- Tl<sub>3</sub>ScIn<sub>2</sub>Se<sub>6</sub> (space group C2/m, no. 12): QSGW smallest direct gap from quasiparticle self-consistent GW 1.27 eV